DFT results

Crystal	Space group	System	Theory	Remark	Principal ⁹¹Zr hyperfine value (smallest in size) [MHz]	Principal ⁹¹Zr hyperfine value (middle in size) [MHz]	Principal ⁹¹Zr hyperfine value (largest in size) [MHz]
baddeleyite-type HfO$_2$	-	N$_\text{i}$–Zr$_\text{Hf}$ complex, charge +2, spin 1/2, about C1 symmetry, nucleus: Zr with 7 O at 2.07 to 2.29 Å and 1 N at 2.40 Å, part of the defect, 2.4 Å from the atom with the most spin	HSE06	the isotropic part is numerically unsure by about 3 MHz; the isotropic part lacks core polarization	5.01	5.30	6.83
monoclinic ZrO$_2$	-	Ge$_\text{Zr}$–Ga$_\text{Zr}$ complex, charge 0, spin 1/2, about C1 symmetry, nucleus: Zr with 7 O at 2.07 to 2.24 Å, 3.89 Å from the atom with the most spin	HSE06	a lower, rearranged state exists; the isotropic part is numerically unsure by about 3 MHz; the isotropic part lacks core polarization	1.70	-1.70	2.01
beta-Ga$_2$O$_3$	-	Zr$_\text{Ga}$–Li$_\text{Ga}$ complex, charge 0, spin 1/2, on the Ga site with 4 O at a mean 1.84 Å and the Ga site with 6 O at a mean 2.00 Å, about C1 symmetry, nucleus: Zr with 6 O at 1.92 to 2.29 Å, part of the defect, 4.48 Å from the atom with the most spin	HSE06	the isotropic part is numerically unsure by about 3 MHz; the isotropic part lacks core polarization	-0.22	-0.33	-0.71
AlN	-	Zr$_\text{Al}$–Ti$_\text{Al}$ complex, charge +1, spin 1/2, about Cs symmetry, nucleus: Zr with 5 N at 2.03 to 2.87 Å, part of the defect, 3.12 Å from the atom with the most spin	HSE06	hardly checked against measurements for such a metal; the isotropic part is numerically unsure by about 3 MHz; the isotropic part lacks core polarization	5.37	10.3	11.7
zircon (ZrSiO$_4$)	-	H$_\text{i}$–F$_\text{O}$ complex, charge -1, spin 1/2, about C1 symmetry, nucleus: Zr with 7 O at 2.19 to 2.35 Å and 1 F at 2.30 Å, with the most spin	HSE06	hardly checked against measurements for such a metal; much of the isotropic part may be the PAW potential's error; the isotropic part is numerically unsure by about 3 MHz; the orbital term is left out, and may be large; the isotropic part lacks core polarization	98.4	129	186
HfZrO$_4$	Pc, No. 7	Y$_\text{Zr}$–Y$_\text{Hf}$ complex, polar orthorhombic phase, Hf and Zr in alternate (001) planes, charge -1, spin 1/2, about C1 symmetry, nucleus: Zr with 7 O at 1.98 to 2.26 Å, 3.09 Å from the atom with the most spin	HSE06	this charge is never the stable one; the isotropic part is numerically unsure by about 3 MHz; the isotropic part lacks core polarization	2.28	2.91	3.10